Relaxed structures from a DFT study of AlH(CH3) adsorbed on Al/Ir-terminated IrAl(110) precovered with 3.9 Al per nm²

They can include metastable forms and reference structures, such as a clean host or a free molecule. Learned potentials proposed many of the starting structures, and made any amorphous part.

A slab (Al37CH4Ir32), relaxed in rev-vdW-DF2 with the first 32 atoms held:
74
Lattice="10.4141 0 0 -3.4714 9.8185 0 0 0 25" pbc="T T F"
Ir 0.868 1.227 6
Al 3.471 1.227 6
Ir 6.075 1.227 6
Al 8.678 1.227 6
Al 0 3.682 6
Ir 2.603 3.682 6
Al 5.207 3.682 6
Ir 7.81 3.682 6
Ir -0.868 6.136 6
Al 1.736 6.136 6
Ir 4.339 6.136 6
Al 6.943 6.136 6
Al -1.736 8.591 6
Ir 0.868 8.591 6
Al 3.471 8.591 6
Ir 6.075 8.591 6
Al 0 0 8.126
Ir 2.603 0 8.126
Al 5.207 0 8.126
Ir 7.81 0 8.126
Ir -0.868 2.455 8.126
Al 1.736 2.455 8.126
Ir 4.339 2.455 8.126
Al 6.943 2.455 8.126
Al -1.736 4.909 8.126
Ir 0.868 4.909 8.126
Al 3.471 4.909 8.126
Ir 6.075 4.909 8.126
Ir -2.603 7.364 8.126
Al 0 7.364 8.126
Ir 2.603 7.364 8.126
Al 5.207 7.364 8.126
Ir 0.875 1.238 10.233
Al 3.47 1.228 10.236
Ir 6.064 1.214 10.231
Al -0.007 3.687 10.243
Ir 2.595 3.671 10.233
Ir 7.81 3.702 10.234
Ir -0.887 6.13 10.234
Ir 4.357 6.14 10.239
Ir 0.877 8.605 10.231
Al 3.47 8.592 10.239
Ir 6.077 8.573 10.239
Al 8.678 1.228 10.268
Al 5.205 3.679 10.265
Al 1.735 6.136 10.268
Al 6.952 6.13 10.268
Al -1.733 8.594 10.264
Al 6.949 2.471 12.3
Al 3.473 4.91 12.345
Al -0.013 7.351 12.3
Al -3.471 9.817 12.346
Ir 2.61 0.011 12.36
Ir 4.33 2.445 12.36
Ir -0.85 2.465 12.357
Ir 0.863 4.888 12.357
Ir 6.093 4.944 12.427
Ir 7.784 7.336 12.427
Ir 2.602 7.38 12.364
Ir 4.322 9.814 12.364
Al 5.165 7.393 12.501
Al 5.205 0.001 12.572
Al 1.738 2.453 12.569
Al -1.642 4.843 12.885
Al 8.622 1.28 14.264
Al 5.222 3.553 14.315
Al 1.666 6.172 14.264
Al -1.607 8.62 14.317
Al 7.112 6.021 14.537
H 8.517 5.021 14.685
H 5.506 7.155 16.189
C 6.398 6.517 16.309
H 6.103 5.631 16.891
H 7.134 7.076 16.908

A slab (Al37CH4Ir32), relaxed in rev-vdW-DF2 with the first 32 atoms held:
74
Lattice="10.4141 0 0 -3.4714 9.8185 0 0 0 25" pbc="T T F"
Ir 0.868 1.227 6
Al 3.471 1.227 6
Ir 6.075 1.227 6
Al 8.678 1.227 6
Al 0 3.682 6
Ir 2.603 3.682 6
Al 5.207 3.682 6
Ir 7.81 3.682 6
Ir -0.868 6.136 6
Al 1.736 6.136 6
Ir 4.339 6.136 6
Al 6.943 6.136 6
Al -1.736 8.591 6
Ir 0.868 8.591 6
Al 3.471 8.591 6
Ir 6.075 8.591 6
Al 0 0 8.126
Ir 2.603 0 8.126
Al 5.207 0 8.126
Ir 7.81 0 8.126
Ir -0.868 2.455 8.126
Al 1.736 2.455 8.126
Ir 4.339 2.455 8.126
Al 6.943 2.455 8.126
Al -1.736 4.909 8.126
Ir 0.868 4.909 8.126
Al 3.471 4.909 8.126
Ir 6.075 4.909 8.126
Ir -2.603 7.364 8.126
Al 0 7.364 8.126
Ir 2.603 7.364 8.126
Al 5.207 7.364 8.126
Ir 0.878 1.24 10.231
Al 3.473 1.226 10.236
Ir 6.067 1.216 10.233
Al 0.001 3.681 10.239
Ir 2.595 3.668 10.231
Ir 7.808 3.7 10.239
Ir -0.885 6.133 10.239
Ir 4.358 6.142 10.234
Ir 0.876 8.602 10.233
Al 3.478 8.586 10.243
Ir 6.076 8.571 10.234
Al 8.678 1.226 10.268
Al 5.205 3.679 10.265
Al 1.737 6.137 10.268
Al 6.934 6.143 10.268
Al -1.734 8.594 10.265
Al 6.943 2.456 12.346
Al 3.485 4.921 12.3
Al -0.002 7.363 12.345
Al 6.936 9.802 12.301
Ir 2.612 0.01 12.36
Ir 4.332 2.443 12.36
Ir -0.851 2.458 12.364
Ir 0.87 4.892 12.364
Ir 6.102 4.938 12.427
Ir 7.792 7.329 12.427
Ir 2.608 7.384 12.357
Ir 4.321 9.807 12.357
Al -1.694 4.88 12.502
Al 5.205 0.002 12.569
Al 1.738 2.453 12.573
Al 5.113 7.43 12.884
Al 8.735 1.176 14.264
Al 5.082 3.651 14.316
Al 1.803 6.1 14.264
Al -1.748 8.719 14.316
Al 6.776 6.256 14.538
H 5.368 7.249 14.684
H 8.408 5.164 16.191
C 7.486 5.758 16.311
H 6.767 5.153 16.885
H 7.731 6.644 16.917

A slab (Al37CH4Ir32), relaxed in rev-vdW-DF2 with the first 32 atoms held:
74
Lattice="10.4141 0 0 -3.4714 9.8185 0 0 0 25" pbc="T T F"
Ir 0.868 1.227 6
Al 3.471 1.227 6
Ir 6.075 1.227 6
Al 8.678 1.227 6
Al 0 3.682 6
Ir 2.603 3.682 6
Al 5.207 3.682 6
Ir 7.81 3.682 6
Ir -0.868 6.136 6
Al 1.736 6.136 6
Ir 4.339 6.136 6
Al 6.943 6.136 6
Al -1.736 8.591 6
Ir 0.868 8.591 6
Al 3.471 8.591 6
Ir 6.075 8.591 6
Al 0 0 8.126
Ir 2.603 0 8.126
Al 5.207 0 8.126
Ir 7.81 0 8.126
Ir -0.868 2.455 8.126
Al 1.736 2.455 8.126
Ir 4.339 2.455 8.126
Al 6.943 2.455 8.126
Al -1.736 4.909 8.126
Ir 0.868 4.909 8.126
Al 3.471 4.909 8.126
Ir 6.075 4.909 8.126
Ir -2.603 7.364 8.126
Al 0 7.364 8.126
Ir 2.603 7.364 8.126
Al 5.207 7.364 8.126
Ir 0.872 1.238 10.233
Ir 2.599 3.673 10.24
Ir 7.817 3.69 10.232
Ir -0.882 6.11 10.196
Al 6.942 6.14 10.248
Ir 0.903 8.603 10.205
Al 3.459 1.227 10.252
Ir 6.09 1.207 10.258
Al 8.688 1.231 10.271
Al 0.008 3.681 10.263
Al 5.204 3.683 10.279
Al 1.74 6.116 10.261
Ir 4.327 6.153 10.254
Al -1.752 8.604 10.272
Al 3.476 8.589 10.289
Ir 6.046 8.601 10.258
Al -0.001 7.369 12.146
Al 6.956 2.461 12.348
Ir 9.546 2.437 12.36
Ir 4.31 2.457 12.373
Ir 0.862 4.93 12.387
Al 3.435 4.925 12.401
Ir 6.09 4.91 12.369
Ir -2.579 7.343 12.37
Al -3.43 9.798 12.416
Ir -0.871 9.812 12.381
Al 5.148 0.032 12.473
Al 5.272 7.33 12.463
Ir 2.606 7.382 12.472
Ir 4.342 9.805 12.515
Al 1.714 2.446 12.577
Al -1.726 4.895 12.589
Al 5.221 3.671 14.266
Al -1.253 8.233 14.296
Al 8.776 1.388 14.367
Al 1.051 6.388 14.365
Al 3.474 8.542 14.446
H 8.81 1.396 15.963
C 3.471 8.446 16.404
H 3.799 7.448 16.739
H 2.45 8.6 16.791
H 4.127 9.197 16.866
